We ran r²SCAN+rVV10 on C$_{16}$H$_{32}$N$_4$O$_8$S$_2$ (#2) and found that its hull distance is 125 meV/atom, its cohesive energy is 4.39 eV per atom and its crystallographic density D$_x$ is 1.48 g/cm^3.